Simulation summary

According to DFT-r2SCAN, Al2B5 [C2/m] has a volume per atom of 8.9 Å3/atom.